When the gas-phase dissociation PbBr⁻ → Pb⁻ + Br is calculated with ωB97M-V//ωB97X-D3(BJ) (remark: not checked against measurements), the dissociation energy at 0 K is 3.59 eV.
When the gas-phase dissociation Pd(allyl)(NH2)⁻ → Pd(allyl) + NH2⁻ is calculated with ωB97M-V//ωB97X-D3(BJ) (remark: not checked against measurements; unsure, as CCSD(T) disagrees), the dissociation energy at 0 K is 2.80 eV.
When the gas-phase dissociation AsH(vinyl)⁻ → AsH + C2H3⁻ is calculated with ωB97M-V//ωB97X-D3(BJ) (remark: not checked against measurements), the dissociation energy at 0 K is 3.54 eV.
We ran ωB97M-V//ωB97X-D3(BJ) on the gas-phase reaction CClBrI⁻ → CBrI + Cl⁻ (remark: not checked against measurements) and found that its dissociation energy at 0 K is 1.74 eV.
We ran ωB97M-V//ωB97X-D3(BJ) on the gas-phase dissociation Ti(tBu)Cl3⁺ → Ti(tBu)Cl2 + Cl⁺ (remark: not checked against measurements; the ion is at best metastable) and found that its dissociation energy at 0 K is 8.58 eV.
We ran ωB97M-V//ωB97X-D3(BJ) on the gas-phase dissociation MoCpBr2⁻ → MoBr2⁻ + Cp (remark: not checked against measurements) and found that its dissociation energy at 0 K is 3.16 eV.
When the gas-phase dissociation Ru(EtCp)⁻ → Ru + EtCp⁻ is calculated with ωB97M-V//ωB97X-D3(BJ) (remark: not checked against measurements; a ground state's spin is unsure; an atom's spin-orbit lowering may be too small), the dissociation energy at 0 K is 1.99 eV.
When the splitting of IrCl3(NH2)⁺ in vacuum into neutral IrCl3 and the NH2 cation is calculated with ωB97M-V//ωB97X-D3(BJ) (remark: not checked against measurements), the dissociation energy at 0 K is 4.58 eV.
When the gas-phase dissociation WEtCl5⁻ → WEtCl4⁻ + Cl is calculated with ωB97M-V//ωB97X-D3(BJ) (remark: not checked against measurements; far from the other functionals), the dissociation energy at 0 K is 2.66 eV.
When Cl atom loss from gas-phase BCl<sub>2</sub>(NH<sub>2</sub>)⁻ to give BCl(NH<sub>2</sub>)⁻ is calculated with ωB97M-V//ωB97X-D3(BJ) (remark: not checked against measurements; the ion is at best metastable; a dipole-bound anion wouldn't show in this basis), the dissociation energy at 0 K is 3.78 eV.
When the gas-phase dissociation SiEt2⁻ → SiEt⁻ + C2H5 is calculated with ωB97M-V//ωB97X-D3(BJ) (remark: not checked against measurements), the dissociation energy at 0 K is 2.70 eV.
When Br atom loss from gas-phase AuBr<sub>3</sub>⁻ to give AuBr<sub>2</sub>⁻ is calculated with ωB97M-V//ωB97X-D3(BJ) (remark: not checked against measurements), the dissociation energy at 0 K is 0.93 eV.
We ran ωB97M-V//ωB97X-D3(BJ) on the gas-phase dissociation MoCl4(OtBu)⁻ → MoCl4 + OtBu⁻ (remark: not checked against measurements) and found that its dissociation energy at 0 K is 4.22 eV.
When the Mg(OH)⁻ + OH dissociation channel of gas-phase Mg(OH)<sub>2</sub>⁻ is calculated with ωB97M-V//ωB97X-D3(BJ) (remark: not checked against measurements), the dissociation energy at 0 K is 3.71 eV.
We ran ωB97M-V//ωB97X-D3(BJ) on the gas-phase dissociation Sn(iPr)(NMe2)3⁺ → Sn(iPr)(NMe2)2 + NMe2⁺ (remark: not checked against measurements; a ground state's spin is unsure; the ion is taken intact, though it has a lower isomer) and found that its dissociation energy at 0 K is 4.41 eV.
We ran ωB97M-V//ωB97X-D3(BJ) on the gas-phase dissociation WO2(OEt)2⁺ → WO(OEt)2 + O⁺ (remark: not checked against measurements) and found that its dissociation energy at 0 K is 10.69 eV.
We ran ωB97M-V//ωB97X-D3(BJ) on the gas-phase dissociation ZnMe(NMe2)⁻ → Zn(NMe2) + CH3⁻ (remark: not checked against measurements; the ion is at best metastable) and found that its dissociation energy at 0 K is 2.90 eV.
When the In(SH)<sub>2</sub>⁻ + SH dissociation channel of gas-phase In(SH)<sub>3</sub>⁻ is calculated with ωB97M-V//ωB97X-D3(BJ) (remark: not checked against measurements), the dissociation energy at 0 K is 1.96 eV.
We ran ωB97M-V//ωB97X-D3(BJ) on O atom loss from gas-phase FeOBr<sub>2</sub>⁻ to give FeBr<sub>2</sub>⁻ (remark: not checked against measurements; unsure, as CCSD(T) disagrees) and found that its dissociation energy at 0 K is 3.93 eV.
When the gas-phase dissociation TaMeCl4⁺ → TaMeCl3⁺ + Cl is calculated with ωB97M-V//ωB97X-D3(BJ) (remark: not checked against measurements), the dissociation energy at 0 K is 1.52 eV.
We ran ωB97M-V//ωB97X-D3(BJ) on the gas-phase dissociation HfCl2(OMe)2⁺ → HfCl2(OMe) + OCH3⁺ (rearranged) (remark: not checked against measurements) and found that its dissociation energy at 0 K is 2.33 eV.
When the gas-phase dissociation MoCp2Br⁺ → MoCp2⁺ + Br is calculated with ωB97M-V//ωB97X-D3(BJ) (remark: not checked against measurements; a ground state's spin is unsure), the dissociation energy at 0 K is 2.42 eV.
When the gas-phase reaction GaH<sub>3</sub>(OH<sub>2</sub>)⁻ (weakly bound complex) → GaH<sub>3</sub>⁻ + H<sub>2</sub>O is calculated with ωB97M-V//ωB97X-D3(BJ) (remark: not checked against measurements), the dissociation energy at 0 K is 0.40 eV.
When the gas-phase dissociation GeHMe3⁺ → GeHMe2 + CH3⁺ is calculated with ωB97M-V//ωB97X-D3(BJ) (remark: not checked against measurements), the dissociation energy at 0 K is 3.86 eV.